Compound	Symmetry	Case	Method	Remark	Result
2×1-reconstructed Ge(001), otherwise H-terminated	-	reaction B(CH3)3(g) → B(CH3)2* + CH3* (dissociative adsorption) at the two atoms of one dimer (bare Ge and bare Ge), 2.56 nm² cell	transition-state theory on RPBE//r2SCAN+rVV10	r2SCAN+rVV10 missed its lab check on barriers	log10 of the reaction rate per free site in s⁻¹ from the gas at 1 Torr and 300 °C -9.3; log10 of the reaction rate per free site in s⁻¹ from the gas at 1 Torr and 400 °C -7.9; log10 of the reaction rate per free site in s⁻¹ from the gas at 1 Torr and 500 °C -6.9
amorphous indium gallium zinc oxide with an atomic ratio of In:Ga:Zn = 2:1:1	-	O atom (bonded to 2 In, 1 Ga and 1 Zn; 2.50 Å from the defect) at interstitial H (charge -1; as H on metal; nearest metals Ga at 1.9 Å, In at 2.0 Å, Zn at 2.5 Å, In at 3.0 Å and In at 3.1 Å)	HSE06 on r2SCAN geometries	such values missed their lab check; a learned potential made the glass; usually not the lowest form at this charge	¹⁷O quadrupolar coupling constant C_Q 1.76 MHz
non-crystalline In-Zn oxide of metal composition In:Zn = 2:1	-	Zn atom (bonded to 5 O; to 4 O without the defect; 2.86 Å from the defect) at interstitial H (charge -1; as a hydroxyl; nearest metals Zn at 2.6 Å, In at 2.7 Å, In at 2.8 Å, Zn at 2.9 Å and In at 3.1 Å)	LAK on r2SCAN geometries	such values missed their lab check; a learned potential made the glass; it may ionize in a larger cell; metals trap two of the electrons, and in HSE06 such forms are almost never as stable as charge +1	⁶⁷Zn NQCC (C_Q) 15.7 MHz
non-crystalline InGaZnO<sub>4</sub>	-	H atom (neighbours In at 1.92 Å (which has 5 O), In at 1.98 Å (5 O); nearest O at 2.56 and 2.62 Å) at an O vacancy holding one H (charge +1; as H on metal; the missing O was bonded to 3 In and 1 Ga; nearest metals In at 2.2 Å, Ga at 2.3 Å, In at 2.3 Å, In at 2.7 Å and Ga at 3.6 Å)	LAK on r2SCAN geometries	such values missed their lab check, which had only other elements; a learned potential made the glass	quadrupolar coupling C_Q(²H) 0.055 MHz; η<sub>Q</sub> 0.24
gas-phase reaction SiMe2(NH2)2 → SiMe(NH2)2 + Me	-	-	PBE0-D3(BJ)	-	bond dissociation enthalpy at 298 K 373.6 kJ/mol; entropy of reaction, ΔS<sub>rxn</sub> (T = 298 K, P = 1 bar) 174 J/(mol K)
bare WC(0001), ending in W	-	reaction MoCl5 → MoCl4* + Cl* at a full inhibitor layer of aniline (bound by aniline → C6H6N* + ½ H2; 3.4 per nm²), 0.88 nm² cell	optB88-vdW//r2SCAN+rVV10	not checked against measurements; from a constrained structure, not a true saddle; the top may be a constrained point on the way into the layer	TS energy relative to separated reactants -1.41 eV
palladium boride (Pd<sub>5</sub>B<sub>2</sub>)	C2/c	r2SCAN structure, axes b < c < a	HSE06	-	v<sub>F</sub> (Fermi-surface average) 6.68 ×10⁵ m/s
CH<sub>2</sub>CHCH<sub>2</sub> adlayer on the Si-terminated CoSi<sub>2</sub>(111) surface	-	1.12 nm² cell	rev-vdW-DF2	the surface itself rearranges; a forced packing, past saturation	work function of the adsorbate-covered surface at 9.0 per nm² 4.00 eV; q<sub>Bader</sub> per adsorbate (average, 9.0 nm⁻²) -0.68 e